First-principles data

MoTi2Si6 (C222, orthorhombic), (001)-oriented surface, 13.0 Å film by PBEsol → average nearest-neighbour interatomic distance 2.540 Å, film thickness t from the outermost nuclear positions 10.89 Å, shortest interatomic distance d_min 2.518 Å
NbVN2 (P3m1, trigonal), (11-20)-oriented surface, 4.7 Å film by PBE → average nearest-neighbour interatomic distance 1.898 Å, film thickness t from the outermost nuclear positions 3.319 Å, shortest interatomic distance d_min 1.847 Å